DFT results

When SiC4 (space group R3m, #160) (in the GeC4 lattice) is calculated with GGA-PBE, the mean distance to the nearest neighbour is 1.653 Å and the mean distance from the Si site to its 4 nearest neighbours is 1.842 Å.
When TiSiC2 (space group P3m1) (on the lattice of HfSiC2) is calculated with GGA-PBEsol, the mean distance to the nearest neighbour is 2.005 Å and the mean distance from the Ti site to its 4 nearest neighbours is 2.076 Å.
We ran GGA-PBEsol on HgMgSeTe (space group R3m, #160) ([11-20], [0001] shear strain component = +6.75%) and found that its mean distance to the nearest neighbour is 2.671 Å, its shortest distance from Hg to its first shell of neighbours is 2.676 Å and its longest distance from Hg to its first shell of neighbours is 2.789 Å.
When Ti2N2O (space group Cmc21, #36) (in the Ge2N2O lattice) is calculated with GGA-PBE (remark: doubtful), the mean distance to the nearest neighbour is 1.841 Å.
When Ga5AlN6 (space group Cm) (+2.4% biaxial strain in the (001) plane, other dimensions held) is calculated with GGA-PBE, the mean distance to the nearest neighbour is 1.973 Å, the shortest distance from Al to its first shell of neighbours is 1.932 Å and the longest distance from Al to its first shell of neighbours is 1.957 Å.
When Si3N2O3 (space group Cmc21, #36) (in the Ge3N2O3 lattice) is calculated with GGA-PBEsol, the mean distance to the nearest neighbour is 1.758 Å and the mean distance from the Si site to its first shell of neighbours is 1.869 Å.
When RuCoSi2 (space group P4/mmm, #123) ((001) plane strained biaxially by +3%, remaining dimensions unchanged) is calculated with GGA-PBEsol, the mean distance to the nearest neighbour is 2.486 Å, the shortest distance from Ru to its first shell of neighbours is 2.556 Å and the longest distance from Ru to its first shell of neighbours is 2.962 Å.
We ran r²SCAN on Pt2La (space group Fd-3m) (on the lattice of Mg2La) and found that its mean distance to the nearest neighbour is 3.284 Å and its mean distance from the Pt site to its 6 nearest neighbours is 3.105 Å.
We ran GGA-PBEsol on PbTiO3 (space group Pm-3m, #221) (in the PbZrO3 lattice) and found that its mean distance to the nearest neighbour is 2.238 Å and its mean distance from the Ti site to its 6 nearest neighbours is 2.067 Å.
When Hf2ZrTiO8 (space group Cm) (+3% uniaxial strain along [001], other dimensions held) is calculated with GGA-PBEsol, the mean distance to the nearest neighbour is 2.020 Å, the shortest distance from Ti to its first shell of neighbours is 1.948 Å and the longest distance from Ti to its first shell of neighbours is 2.076 Å.
When gamma′-Fe4C ((001) plane strained biaxially by +3%, remaining dimensions unchanged) is calculated with GGA-PBE, the mean distance to the nearest neighbour is 2.066 Å, the shortest distance from Fe to its first shell of neighbours is 1.880 Å and the longest distance from Fe to its first shell of neighbours is 2.739 Å.
When CoAuAg2 (space group Pmm2, #25) (in the IrAuAg2 lattice) is calculated with GGA-PBE, the mean distance to the nearest neighbour is 2.809 Å and the mean distance from the Co site to its 12 nearest neighbours is 2.875 Å.
We ran GGA-PBEsol on PbSiO4 (space group Cmmm, #65) (in the HfSiO4 lattice) and found that its mean distance to the nearest neighbour is 1.815 Å and its mean distance from the Pb site to its 6 nearest neighbours is 2.092 Å.
When KCuCl3 (space group Pm-3m, #221) (in the KCdCl3 lattice) is calculated with GGA-PBE, the mean distance to the nearest neighbour is 2.848 Å and the mean distance from the Cu site to its 6 nearest neighbours is 2.630 Å.
When a freestanding sheet of Hf2PtS5Se is calculated with GGA-PBE, the mean distance to the nearest neighbour is 2.487 Å, the height between the outermost atoms is 3.215 Å, the lattice constant a is 3.647 Å, the lattice constant b is 18.26 Å and the mean distance from the Pt site to its 6 nearest neighbours is 2.457 Å.
When a freestanding sheet of HfTe2 (biaxial strain ε∥ = +1%) is calculated with GGA-PBE, the mean distance to the nearest neighbour is 2.908 Å, the height between the outermost atoms is 3.499 Å, the shortest distance from Hf to its first shell of neighbours is 2.908 Å and the longest distance from Hf to its first shell of neighbours is 2.908 Å.
When GaGe2SbSe5 (space group P3m1, #156) (in the ScGe2SbSe5 lattice) is calculated with rev-vdW-DF2, the mean distance to the nearest neighbour is 2.747 Å and the mean distance from the Ga site to its 6 nearest neighbours is 2.730 Å.
When ScVZn2 (space group P4/mmm) (on the lattice of ScVCu2) is calculated with GGA-PBEsol, the mean distance to the nearest neighbour is 2.626 Å and the mean distance from the Zn site to its 13 nearest neighbours is 2.806 Å.
When a sheet of BiSbS3 (+3% biaxial strain in its plane) is calculated with GGA-PBE, the mean distance to the nearest neighbour is 2.785 Å, the height between the outermost atoms is 6.367 Å, the shortest distance from Sb to its first shell of neighbours is 2.721 Å and the longest distance from Sb to its first shell of neighbours is 2.956 Å.
We ran r²SCAN on SnGa4Se7 (space group Pc, #7) ([001] axis strained by +1%, remaining dimensions unchanged) and found that its mean distance to the nearest neighbour is 2.431 Å, its shortest distance from Sn to its first shell of neighbours is 2.776 Å and its longest distance from Sn to its first shell of neighbours is 3.104 Å.
When Pb2FeTaO6 (space group P4/mmm, #123) ((100) plane strained biaxially by +2%, remaining dimensions unchanged) is calculated with GGA-PBE, the mean distance to the nearest neighbour is 2.147 Å, the shortest distance from O to its first shell of neighbours is 1.994 Å and the longest distance from O to its first shell of neighbours is 2.192 Å.
We ran GGA-PBEsol on NiMo (space group P4/mmm, #123) (in the NiCu lattice) and found that its mean distance to the nearest neighbour is 2.464 Å and its mean distance from the Mo site to its 12 nearest neighbours is 2.479 Å.
When Sr2HfTiO6 (space group I4/m, #87) ((110) plane strained biaxially by +2.4%, remaining dimensions unchanged) is calculated with GGA-PBEsol, the mean distance to the nearest neighbour is 2.128 Å, the shortest distance from Hf to its first shell of neighbours is 2.062 Å and the longest distance from Hf to its first shell of neighbours is 2.099 Å.
When RuNi (space group P4/mmm, #123) ([001], [100] shear strain component = +1.5%) is calculated with r²SCAN, the mean distance to the nearest neighbour is 2.561 Å, the shortest distance from Ni to its first shell of neighbours is 2.561 Å and the longest distance from Ni to its first shell of neighbours is 2.589 Å.